First-principles data

orthorhombic Al1 Mo1 V2 in Ama2, no. 40 / PET-OMAD-S (machine-learned potential) / Voigt–Reuss–Hill shear modulus: 71.56 GPa / E_Hill: 189.0 GPa / Hill-averaged Poisson ratio: 0.321 / vL (polycrystal): 6.345 km/s / transverse acoustic velocity vT in polycrystalline form: 3.259 km/s / ΘD (elastic): 452.5 K
orthorhombic ordered In0.5Al0.5P0.5As0.5 in I212121, no. 24, neutral F interstitial (F_{i}), 32-atom supercell, elemental reference states / SevenNet-l3i5 (machine-learned potential) / ΔEf: -2.53 eV
Ba4GeBr4 in C2/m / r²SCAN (remark: doubtful) / hole effective mass (harmonic mean over directions): 0.948 mₑ
SrTeSe in Cc / rev-vdW-DF2 (remark: doubtful: it includes the strain energy of another functional's geometry) / excess enthalpy over a mechanical mixture of C2/c SrSe2 and C2/c SrTe2: -4.699 meV per atom
monoclinic ordered CsK0.5Rb0.5Te3 in Cm, no. 8 / HSE06 (remark: doubtful) / hole effective mass (harmonic mean over directions): 1.315 mₑ
trigonal Al5 Ni1 (10-10) in P-3m1, no. 164, 9.8-Å-thick slab / MS0 / DOS near EF (about ±0.2 eV): 0.420 states/eV per atom
InBN2 in I-42d, (110) surface, 9.5 Å film / HSEsol / computed minimum direct band gap: 2.313 eV
Bi4V2O11 in P-1, neutral O interstitial, 34-atom cell, from the pure elements / optB88-vdW (remark: doubtful: it includes the strain energy of another functional's geometry) / ΔEf: -0.02 eV
tetragonal Al5 Ir1 Ti1 in P4/mmm, no. 123, neutral Ti on the Al site (Ti_{Al}) (11-fold site), 28-atom supercell, elemental reference states / PBEsol / ΔEf: 0.18 eV
cubic Al2 Ge2 O7 in Fd-3m, no. 227 / TM (remark: doubtful) / hole effective mass (harmonic mean over directions): 0.904 mₑ
LiInI4O12, Ge substituting for I (site 2 of 2) in a sheet, 1 in 8 / r2SCAN+D3(BJ)-ATM / net spin magnetic moment per cell: 1 Bohr magnetons / highest spin magnetic moment among all atomic sites: 0.375 Bohr magnetons
rhombohedral Sb1 Si1 Te3 in R-3, no. 148 / SevenNet-l3i5+D3(BJ) (machine-learned potential) / volume: 30.7 A^3/atom
ordered BiSbS1.5Te1.5, Pb-on-Bi substitution (Pb_{Bi}) in a sheet, 1/4 substitution / HSE06 (remark: doubtful) / computed widest gap in the density of states around EF: 0.781 eV / net spin magnetic moment per cell: 1 Bohr magnetons / highest spin magnetic moment among all atomic sites: 0.188 Bohr magnetons
tetragonal Pd1 Sr2 in I4/mmm, no. 139, Li-on-Pd substitution (Li_{Pd}), 1/9 substitution / r²SCAN / a-axis length: 3.824 Å / c-axis lattice parameter: 14.47 Å / avg. dopant–NN distance (8 neighbors): 3.383 Å / relative change in volume per atom: 1.803 %
triclinic Al1 Br2 Cl4 Ti1 in P-1, no. 2 / r²SCAN / highest spin magnetic moment among all atomic sites: 0.883 Bohr magnetons
tetragonal Ir8 Mg5 Nb2 Pb1 in P4/mmm, no. 123, large pair separation / LDA (remark: doubtful: the average over energy may be far from the value at the Fermi level itself, and can even change the other way) / DOS near EF (about ±0.4 eV): 0.426 states/eV per atom
monoclinic Cr1 Fe5 Ni6 (100) in C2/m, no. 12, 18.2-Å-thick slab / PBEsol (remark: doubtful) / surface formation energy: 2.49 J m⁻²
η-AuSn4 (010) in Ccce, no. 68, 11.8-Å-thick slab / PBEsol / work function Φ: 4.07 eV
monoclinic ordered Cs1.5Rb0.5HgSn in Pm, no. 6, Ba-on-Rb substitution (Ba_{Rb}), 1/4 substitution / vdW-DF-C09 / computed highest occupied to lowest unoccupied eigenvalue gap: 0.000 eV
monoclinic F6 Lu1 Rb3 in C2/m, no. 12 / PBEsol / volume: 20.4 A^3/atom
Cd4ZnS4Te in R3m, (11-20) surface, 8.3 Å film / PBEsol / conduction band minimum below the vacuum level: 4.17 eV
hexagonal Co1 Fe1 in P-6m2, no. 187, Mn-on-Fe substitution (Mn_{Fe}), 1/18 substitution / PBEsol (remark: doubtful: it relaxed to a cell whose proportions differ from the given one's by over 8%) / DOS near EF (about ±0.4 eV): 1.491 states/eV per atom / spin polarization near the Fermi level: 14.02 % / net spin magnetic moment per cell: 16.44 Bohr magnetons / highest spin magnetic moment among all atomic sites: 1.864 Bohr magnetons
Y3RuAu2 in P4/mmm / r²SCAN / computed band gap: 0.00 eV
tetragonal Au2 Nb3 in I4/mmm, no. 139, Pb-on-Au substitution (Pb_{Au}), 1/10 substitution / HSE06 / DOS near EF (about ±0.4 eV): 0.441 states/eV per atom
Cd2SnSiAs4 in I-4 / PBEsol / c44: 37.83 GPa / Hill-averaged Poisson ratio: 0.302 / vL (polycrystal): 4.259 km/s / transverse acoustic velocity vT in polycrystalline form: 2.266 km/s / ΘD (elastic): 255.4 K
orthorhombic ordered Cd0.5Zn0.5S0.5Se0.5 (100) in Pmn21, no. 31, 4.0-Å-thick slab / r2SCAN+D4 / ionization potential (IP): 6.35 eV
rhombohedral Sn1 Y4 Zn3 in R-3m, no. 166, Cd-on-Sn substitution (Cd_{Sn}), with 14.3% cadmium / WC / DOS near EF (about ±0.4 eV): 0.741 states/eV per atom
monoclinic Ag2 S5 Sr2 Zr1 (010) in C2/m, no. 12, 7.7-Å-thick slab / TPSS / computed band gap: 2.02 eV
orthorhombic mercury sulfide (100) in Pmmn, no. 59, 8.4-Å-thick slab / HSE06 / computed band gap: 1.72 eV; vs observed: bulk HgS (α (trigonal)): band gap = 2.0 eV
In2Si2O7 in C2/m, Ge substituting for O (site 3 of 3), 1 in 28 / HISS (remark: doubtful: the cell isn't fully relaxed) / computed widest gap in the density of states around EF: 2.922 eV / computed highest occupied to lowest unoccupied eigenvalue gap: 2.922 eV
Ba2Cu6P3 in P-62m, Sr substituting for Ba, 1 in 6 / r²SCAN / substitutional energy: 0.18 eV
mitrofanovite Pt3Te4 in R-3m, no. 166, N-on-Te substitution (N_{Te}) (site 2 of 2), 1/16 substitution / r2SCAN-L / substitutional energy: 3.29 eV